Simulation summary

r²SCAN+rVV10 on rev-vdW-DF2 geometries gives an ordered monolayer of the thiol C10H5F17S (R-SH → RS* + ½ H2, R = 1H,1H,2H,2H-perfluorodecyl) on clean nickel (111) surface (2.75 molecules per nm², 1 per cell) (remark: not checked against measurements; uncertain by about 0.2 μB) an adsorption-induced change in the spin magnetic moment of the ferromagnetic slab of -0.3 μB per molecule.